Simulation summary

Within rev-vdW-DF2//r2SCAN+rVV10, the reaction O-H* + MoCl5 → O-MoCl4* + HCl at a full inhibitor layer of (dimethylamino)trimethylsilane (bound by SiMe3(NMe2) + H* → SiC3H9* + C2H7N; 2.8 per nm²) on a-SiO2 with an OH site density of 4.1 sites/nm² (1.45 nm² surface unit cell) (remark: not checked against measurements; one patch of a glass that a learned potential made; the slab has a lower form) is found to have a reaction energy (from the separated reactants to the adsorbed products) of 1.54 eV.